| Formula | System | Theory | Remark | Zero-point correction to the reaction energy (from the separated reactants to the product) [eV] |
|---|---|---|---|---|
| bare β-Si3N4(0001) | reaction SiH2(NEt2)2 → SiH2(NEt2)* + NEt2* (dissociative adsorption), in-plane supercell area of 1.50 nm² | r2SCAN+rVV10 | other bonds change too | 0.09 |